With HISS, we obtain for the (100) surface of Sr$_2$ZnPAs in Cmc2$_1$, orthorhombic (4.2 Å film) (remark: doubtful: it includes the strain energy of another functional's geometry) an E$_{surf}$ of 0.83 J m-2.